- barium thioaluminate (I422): PBEsol lowest optical phonon at the zone centre (negative if imaginary) 44.80 cm⁻¹, mean electronic relative permittivity 4.634, long-wavelength refractive index (mean over directions) 2.153, birefringence (extraordinary less ordinary index) 0.085
- FrPb2F5 (I4/mmm): PBEsol lowest optical phonon at the zone centre (negative if imaginary) 46.13 cm⁻¹, mean electronic relative permittivity 3.397, long-wavelength refractive index (mean over directions) 1.843, birefringence (extraordinary less ordinary index) -0.112
- Sr3AsClBr2 (P4/mmm): PET-MAD-S 1.6 (machine-learned potential) lowest optical phonon at the zone centre (negative if imaginary) 24.41 cm⁻¹
- Ruddlesden-Popper Ba2ZrO4 (I4/mmm), -4.5% biaxial strain in the (001) plane, other dimensions held: HSE06 lowest optical phonon at the zone centre (negative if imaginary) 102.9 cm⁻¹
- Hf2Ir (I4/mcm): GAM lowest optical phonon at the zone centre (negative if imaginary) 76.41 cm⁻¹
- Ga4P2AsSb (P3m1), under uniaxial strain of +1% in the [1-100] direction: SG4 lowest optical phonon at the zone centre (negative if imaginary) 37.83 cm⁻¹
- Cs5CuSb2 (R-3m): PET-OMat-S+D3(BJ) (machine-learned potential) lowest optical phonon at the zone centre (negative if imaginary) 30.58 cm⁻¹
- Ta6AlGe (Pm-3): MACE-MPA-0 (machine-learned potential) lowest optical phonon at the zone centre (negative if imaginary) 64.43 cm⁻¹
- YPdHgGe2 (I-4m2): PBEsol lowest optical phonon at the zone centre (negative if imaginary) 49.08 cm⁻¹
- Ta3Ni (Pm-3n): HSE06 lowest optical phonon at the zone centre (negative if imaginary) 89.47 cm⁻¹
- NaLa2C3O9F (P-6m2): r2SCAN+D3(BJ) lowest optical phonon at the zone centre (negative if imaginary) 54.54 cm⁻¹, mean electronic relative permittivity 2.986, long-wavelength refractive index (mean over directions) 1.728, birefringence (extraordinary less ordinary index) -0.182
- NiCuIn4 (P4/mmm), pressure: 1.5 GPa: r²SCAN lowest optical phonon at the zone centre (negative if imaginary) 76.47 cm⁻¹
- Sc2AlN3 (C2/m): r²SCAN lowest optical phonon at the zone centre (negative if imaginary) 88.66 cm⁻¹
- Na2PdClBr3 (Amm2): r²SCAN lowest optical phonon at the zone centre (negative if imaginary) -25.32 cm⁻¹
- ordered Zr2Si0.75Ge0.25 (P422): PBEsol lowest optical phonon at the zone centre (negative if imaginary) 132.8 cm⁻¹
- Ti6Ga2P (P-62m): PBEsol lowest optical phonon at the zone centre (negative if imaginary) 133.7 cm⁻¹, resistivity from phonons at 300 K (in the basal plane) 104.9 μΩ cm, resistivity from phonons at 300 K (along c) 18.85 μΩ cm, electron-phonon coupling constant λ 0.282, electrons' mean free path at 300 K 4.676 nm
- Lu3YO (Pm-3m), pressure: 0.5 GPa: optB88-vdW lowest optical phonon at the zone centre (negative if imaginary) 99.77 cm⁻¹
- CoCuIn2 (Imm2): PBEsol lowest optical phonon at the zone centre (negative if imaginary) 82.22 cm⁻¹
- ordered Zr0.5Ti0.5Si (P21/m): SevenNet-l3i5 (machine-learned potential) lowest optical phonon at the zone centre (negative if imaginary) 142.6 cm⁻¹
- ScRuNiSn (F-43m): PBEsol lowest optical phonon at the zone centre (negative if imaginary) 151.6 cm⁻¹
- VMoSi3Ge (Cm), +3% (100) biaxial strain: r²SCAN lowest optical phonon at the zone centre (negative if imaginary) 162.8 cm⁻¹
- ordered SrS0.25Se0.75 (P4/mmm): r²SCAN lowest optical phonon at the zone centre (negative if imaginary) 52.26 cm⁻¹, mean electronic relative permittivity 4.586, long-wavelength refractive index (mean over directions) 2.142, birefringence (extraordinary less ordinary index) -0.002
- Ca3Zn (P-6m2): PBEsol lowest optical phonon at the zone centre (negative if imaginary) 55.87 cm⁻¹
- Na4H2O2BrCl (Pm): CAM-B3LYP lowest optical phonon at the zone centre (negative if imaginary) 67.05 cm⁻¹
- ordered GeSe0.5Te0.5 (Pmm2): optPBE-vdW lowest optical phonon at the zone centre (negative if imaginary) -78.97 cm⁻¹
- KYRuH6 (F-43m): PBE0 lowest optical phonon at the zone centre (negative if imaginary) 114.1 cm⁻¹
- ordered Cd0.25Zn0.75Se (R3m): BLYP lowest optical phonon at the zone centre (negative if imaginary) 29.96 cm⁻¹
- NaK2AgO2 (I4/mmm): PBEsol lowest optical phonon at the zone centre (negative if imaginary) 79.76 cm⁻¹, mean electronic relative permittivity 3.579, long-wavelength refractive index (mean over directions) 1.892
- Sr4AlGa3O10 (Fmm2), at the lattice parameters of Ca4AlGa3O10: PBEsol lowest optical phonon at the zone centre (negative if imaginary) 125.2 cm⁻¹, mean electronic relative permittivity 3.868, long-wavelength refractive index (mean over directions) 1.967
- In6AlAs7 (I-4m2): PET-MAD-S 1.6 (machine-learned potential) lowest optical phonon at the zone centre (negative if imaginary) 35.74 cm⁻¹, mean lattice thermal conductivity at 300 K 14.94 W/(m K), lattice thermal conductivity across the c axis at 300 K 17.18 W/(m K), mean lattice thermal conductivity at 300 K with a single isotope of each element 14.96 W/(m K)
- Hf2Sn (I4/mmm): optB88-vdW lowest optical phonon at the zone centre (negative if imaginary) 139.4 cm⁻¹
- Sc2Ni2Si (Immm): HSE06 lowest optical phonon at the zone centre (negative if imaginary) 163.0 cm⁻¹